Computed values

According to DFT-r2SCAN, Pb10Mg2Te5Se6S (I4mm) (remark: doubtful: the cell and its end members may not have kept one structure) has an E_mix (ref. Pb5MgSe3S3 and Pb5MgTe3Se3, both P4/mmm) of 4.416 meV per atom.